HSE06 gives a Rh substitutional on Si in beta-Si3N4 (charge +1) (remark: its small supercell probably lowers the symmetry) a distance between Rh and its nearest N neighbour of 1.80 Å, a Rh–N stretching force constant for the nearest N atom of 25.8 eV/Å², a rhodium–nitrogen separation for the 2nd to 3rd closest neighbouring nitrogen atoms of 1.90 Å, a bond-stretching force constant between rhodium and each of its 2nd to 3rd closest nitrogen atoms of 16.2 eV/Å², an interatomic distance r(Rh–N) to the 4th closest N atom of 1.93 Å and a Rh–N stretching force constant for the 4th nearest N atom of 13.0 eV/Å².